DFT (PBE) run on K2Ge2CS (P3m1, No. 156) finished: V/N = 21.5 Å3/atom
DFT (PBE) run on YHfZr2 (Pmm2, No. 25) finished: V/N = 25.0 Å3/atom